* bare Ru(0001) versus amorphous Si2N2O with 1.7 NH2, 3.4 OH and 3.4 NH per nm², initial uptake of bis(ethylcyclopentadienyl)ruthenium after the inhibitor aniline (100 Pa; a layer with a one-molecule gap in each cell wherever it stays), precursor at 10 Pa: transition-state theory on r2SCAN+rVV10 (no better than guessing on published processes) (remark: this method missed its lab check on sticking probabilities; first steps on ideal surfaces, not a film's selectivity; one patch of a glass that a learned potential made; the slab has a lower form; this approach missed its lab check on selectivity; uptake on Ru(0001) may be too high; uptake on Si2N2O may be too high) log10 of the relative uptake rate on Ru(0001) versus Si2N2O at 150 °C 23.9, log10 of the relative uptake rate on Ru(0001) versus Si2N2O at 250 °C 19.2, log10 of the relative uptake rate on Ru(0001) versus Si2N2O at 350 °C 16.1